First-principles data

orthorhombic PtF4(010)/tetragonal SnF4(001) interface, fit 2 by r2SCAN+rVV10 → separation work 0.116 J/m2, shortest film–substrate distance 2.59 Å, interface dipole potential 0.0313 eV
cubic ThO2(110)/pyrochlore-type La2Zr2O7(110) interface by r2SCAN+rVV10 → separation work 1.69 J/m2, shortest film–substrate distance 2.12 Å, interface dipole potential -0.752 eV
cubic NaF(100)/rhombohedral NaScO2(10-14) interface by r2SCAN+rVV10 → separation work 1.19 J/m2, shortest film–substrate distance 2.27 Å, interface dipole potential -1.01 eV
P-6m2 NbN(10-10) on F-43m BeS(110) by r2SCAN+rVV10 (remark: this method failed a lab check: work of separation) → separation work 0.363 J/m2
face-centered cubic Pt(110)/B1 CdO(100) interface, fit 2 by r2SCAN+rVV10 (remark: this method failed a lab check: work of separation) → separation work 1.70 J/m2
hexagonal CuI(11-20)/monoclinic LuNbO4(010) interface by r2SCAN+rVV10 → separation work 0.314 J/m2, shortest film–substrate distance 2.04 Å, interface dipole potential 0.196 eV
Os(0001) on TaC(110) (rock salt structure) by r2SCAN+rVV10 → ideal work of separation (W_sep) 5.29 J/m2, W_adh (upper limit 2 × metal surface energy) 5.29 J/m2, equilibrium contact angle 63.2 degrees, equilibrium interfacial distance d0 2.09 Å
delafossite PtCoO2(01-12)/cubic Laves phase NdMg2(110) interface by r2SCAN+rVV10 → separation work 3.05 J/m2, shortest film–substrate distance 2.00 Å, V_CPD 1.80 eV